{"compound": "triclinic Rh4GaGeAs2(1-10)", "space_group": "P1", "method": "r2SCAN", "remark": "on the second side of (1−10), with the saddle 0.27 eV below the gas", "H2 dissociation barrier starting from the gas-phase molecule at the r2SCAN level [eV]": 0}
{"compound": "orthorhombic MgZn2O3(010)", "space_group": "Cmc2_1", "method": "r2SCAN", "remark": "on (010), with the saddle 0.02 eV below the gas", "H2 dissociation barrier starting from the gas-phase molecule at the r2SCAN level [eV]": 0}
{"compound": "tetragonal Fe2OsAlGe2(001)", "space_group": "I4mm", "method": "r2SCAN", "remark": "on the first side of (001), nearest to Ge", "H2 dissociation barrier starting from the gas-phase molecule at the r2SCAN level [eV]": 0.16, "transition-state energy E_TS for dissociative adsorption of H2 (r²SCAN) [eV]": 0.16}
{"compound": "Li2Mg5Ti3O5N3F2", "space_group": "P4/mmm", "system": "(001) surface", "method": "r2SCAN", "remark": "on the MgO side of (001), next to Mg", "H2 dissociation barrier starting from the gas-phase molecule at the r2SCAN level [eV]": 2.14, "transition-state energy E_TS for dissociative adsorption of H2 (r²SCAN) [eV]": 2.14, "r²SCAN co-adsorption energy of adjacent H2 fragments [eV]": 1.91}
{"compound": "Al2Ti4N3", "space_group": "P-3m1", "system": "(0001) surface", "method": "r2SCAN", "remark": "on (0001), next to Al", "H2 dissociation barrier starting from the gas-phase molecule at the r2SCAN level [eV]": 0.72, "transition-state energy E_TS for dissociative adsorption of H2 (r²SCAN) [eV]": 0.72, "r²SCAN co-adsorption energy of adjacent H2 fragments [eV]": -0.39}
{"compound": "rhombohedral Ba7Ta6O21(0001)", "space_group": "R-3m", "method": "r2SCAN", "remark": "on (0001), next to Ba, O and Ta", "H2 dissociation barrier starting from the gas-phase molecule at the r2SCAN level [eV]": 2.05, "energy barrier for H2 dissociation from the molecularly adsorbed state (r²SCAN) [eV]": 2.16, "transition-state energy E_TS for dissociative adsorption of H2 (r²SCAN) [eV]": 2.05}
{"compound": "monoclinic Nb24As17S10(001)", "space_group": "Cm", "method": "r2SCAN", "remark": "on (001), next to S", "H2 dissociation barrier starting from the gas-phase molecule at the r2SCAN level [eV]": 2.21, "r²SCAN co-adsorption energy of adjacent H2 fragments [eV]": 1.74, "transition-state energy E_TS for dissociative adsorption of H2 (r²SCAN) [eV]": 2.21}
{"compound": "orthorhombic Ba3O2Te(010)", "space_group": "Cmcm", "method": "r2SCAN", "remark": "on (010), next to Ba and Te", "H2 dissociation barrier starting from the gas-phase molecule at the r2SCAN level [eV]": 2.11, "transition-state energy E_TS for dissociative adsorption of H2 (r²SCAN) [eV]": 2.11}
{"compound": "monoclinic Mg18Ni8ZnGaSb8Te12(001)", "space_group": "Pm", "method": "r2SCAN", "remark": "on the second side of (001), nearest to Ni and Zn", "H2 dissociation barrier starting from the gas-phase molecule at the r2SCAN level [eV]": 0.01}
{"compound": "trigonal MgPt2Ga2(01-11)", "space_group": "P-3m1", "method": "r2SCAN", "remark": "on (01−11), nearest to Pt", "H2 dissociation barrier starting from the gas-phase molecule at the r2SCAN level [eV]": 0.22}
{"compound": "monoclinic Mg2Zn5O7(010)", "space_group": "Cc", "method": "r2SCAN", "remark": "on (010), nearest to O and Zn", "H2 dissociation barrier starting from the gas-phase molecule at the r2SCAN level [eV]": 0.03, "energy barrier for H2 dissociation from the molecularly adsorbed state (r²SCAN) [eV]": 0.23, "transition-state energy E_TS for dissociative adsorption of H2 (r²SCAN) [eV]": 0.03}
{"compound": "Heusler LiIrGa2(111)", "method": "r2SCAN", "remark": "on (111), nearest to Li", "H2 dissociation barrier starting from the gas-phase molecule at the r2SCAN level [eV]": 0.63, "energy barrier for H2 dissociation from the molecularly adsorbed state (r²SCAN) [eV]": 0.72, "transition-state energy E_TS for dissociative adsorption of H2 (r²SCAN) [eV]": 0.63}
{"compound": "rhombohedral GaTi2CO2(0001)", "space_group": "R-3m", "method": "r2SCAN", "remark": "on the Ga side of (0001), next to Ga", "H2 dissociation barrier starting from the gas-phase molecule at the r2SCAN level [eV]": 1.29, "transition-state energy E_TS for dissociative adsorption of H2 (r²SCAN) [eV]": 1.29, "r²SCAN co-adsorption energy of adjacent H2 fragments [eV]": 1.12}
{"compound": "orthorhombic BaSrGe3(010)", "space_group": "Cmcm", "method": "r2SCAN", "remark": "on (010), next to Ge and Sr", "H2 dissociation barrier starting from the gas-phase molecule at the r2SCAN level [eV]": 0.38, "transition-state energy E_TS for dissociative adsorption of H2 (r²SCAN) [eV]": 0.38}
{"compound": "monoclinic Bi2CoIrSe2(001)", "space_group": "P2_1", "method": "the study of a molecule's splitting in DFT (r²SCAN, on a path from the gas that only a learned potential relaxed)", "remark": "on (001)", "H2 dissociation barrier starting from the gas-phase molecule at the r2SCAN level [eV]": 0}
{"compound": "hexagonal AgF(10-10)", "space_group": "P6_3/mmc", "method": "r2SCAN", "remark": "on (10−10), nearest to Ag and F", "H2 dissociation barrier starting from the gas-phase molecule at the r2SCAN level [eV]": 0.29, "energy barrier for H2 dissociation from the molecularly adsorbed state (r²SCAN) [eV]": 0.40, "transition-state energy E_TS for dissociative adsorption of H2 (r²SCAN) [eV]": 0.29, "r²SCAN co-adsorption energy of adjacent H2 fragments [eV]": -1.31}
{"compound": "trigonal Ti9Cd2Tl2Al2C5(0001)", "space_group": "P3m1", "method": "r2SCAN", "remark": "on the first side of (0001), next to Tl", "H2 dissociation barrier starting from the gas-phase molecule at the r2SCAN level [eV]": 1.58, "transition-state energy E_TS for dissociative adsorption of H2 (r²SCAN) [eV]": 1.58, "r²SCAN co-adsorption energy of adjacent H2 fragments [eV]": 0.92}
{"compound": "rhombohedral Ti2Nb4Cd4Al2C3(0001)", "space_group": "R-3m", "method": "r2SCAN", "remark": "on (0001), nearest to Cd", "H2 dissociation barrier starting from the gas-phase molecule at the r2SCAN level [eV]": 1.46, "transition-state energy E_TS for dissociative adsorption of H2 (r²SCAN) [eV]": 1.46}
{"compound": "rhombohedral Ru5Pd2(0001)", "space_group": "R-3m", "method": "r2SCAN", "remark": "on (0001), next to Pd", "H2 dissociation barrier starting from the gas-phase molecule at the r2SCAN level [eV]": 0.08, "transition-state energy E_TS for dissociative adsorption of H2 (r²SCAN) [eV]": 0.08, "r²SCAN co-adsorption energy of adjacent H2 fragments [eV]": -0.61}
{"compound": "orthorhombic Pr2Co3Ge5(010)", "space_group": "Ibam", "method": "r2SCAN", "remark": "on (010), nearest to Co", "H2 dissociation barrier starting from the gas-phase molecule at the r2SCAN level [eV]": 0.59, "r²SCAN co-adsorption energy of adjacent H2 fragments [eV]": -0.05}
{"compound": "RuSbAs", "space_group": "P21/c", "system": "(100) surface", "method": "r2SCAN", "remark": "on (100), nearest to Ru", "H2 dissociation barrier starting from the gas-phase molecule at the r2SCAN level [eV]": 0.39, "r²SCAN co-adsorption energy of adjacent H2 fragments [eV]": 0.10}
{"compound": "rhombohedral Ti3Cd2C2(0001)", "space_group": "R-3m", "method": "r2SCAN", "remark": "on (0001), next to Cd", "H2 dissociation barrier starting from the gas-phase molecule at the r2SCAN level [eV]": 1.1, "transition-state energy E_TS for dissociative adsorption of H2 (r²SCAN) [eV]": 1.10, "r²SCAN co-adsorption energy of adjacent H2 fragments [eV]": 0.21}
{"compound": "rhombohedral HfTaC2(10-14)", "space_group": "R-3m", "method": "r2SCAN", "remark": "on (10−14), next to C and Hf", "H2 dissociation barrier starting from the gas-phase molecule at the r2SCAN level [eV]": 0.45, "energy barrier for H2 dissociation from the molecularly adsorbed state (r²SCAN) [eV]": 0.64, "transition-state energy E_TS for dissociative adsorption of H2 (r²SCAN) [eV]": 0.45, "r²SCAN co-adsorption energy of adjacent H2 fragments [eV]": 0.26}
{"compound": "Th5Be4Ga2Ge2Si3", "space_group": "P3m1", "system": "(0001) surface", "method": "r2SCAN", "remark": "on the second side of (0001), next to Ga", "H2 dissociation barrier starting from the gas-phase molecule at the r2SCAN level [eV]": 0.81, "r²SCAN co-adsorption energy of adjacent H2 fragments [eV]": -0.29, "transition-state energy E_TS for dissociative adsorption of H2 (r²SCAN) [eV]": 0.81}